DFT results

## InGaZnO₄ in the amorphous phase, O atom (bonded to 1 In, 1 Ga and 1 Zn; to 1 In, 1 Ga and 2 Zn without the defect; 1.92 Å from the defect) at interstitial H (charge -1; as a hydroxyl; nearest metals Ga at 2.4 Å, In at 2.5 Å, In at 2.7 Å, In at 2.9 Å and In at 3.1 Å)
HSE06 on r²SCAN geometries results
remark: such values missed their lab check; a learned potential made the glass; metals trap two of the electrons, and in HSE06 such forms are almost never as stable as charge +1; includes a lasting rearrangement of the glass
¹⁷O NMR quadrupolar coupling parameter C_Q: 4.69 MHz